At the HSE06 ΔSCF on r2SCAN geometries level, an interstitial H atom next to an interstitial H atom in rutile (TiO2) (charge +2, atom: Ti with 6 O at 1.83 to 2.15 Å, 2.4 Å from the defect) (remark: such values missed their lab check, which had only other elements) shows a ΔBE(Ti 2p) vs. defect-free bulk of -0.13 eV. At the PBEsol ΔSCF on r2SCAN geometries level, a Ti atom (bonded to 5 N at 2.03 to 2.13 Å and 1 O at 2.14 Å; bonded to the added O; 2.2 Å into the electrode from the electrode's outer plane) at interstitial O (2.3 Å into the electrode from the electrode's outer plane) in a stack of stack of HfO2 (monoclinic, (010) orientation) between TiN(001) electrodes with its oxygen content raised by 3.7 atoms/nm² (remark: atoms' shifts narrowly missed their lab check; one small model of the interface; includes a wider rearrangement of the stack; atoms move off their sites) shows a ΔBE (Ti 2p, same atom, with defect minus without) of 0.12 eV, an initial-state part of the defect-induced Ti 2p BE shift (same atom, with vs. without the defect) of 0.18 eV and a final-state contribution to the Ti 2p core-level shift relative to the same atom without the defect of -0.06 eV.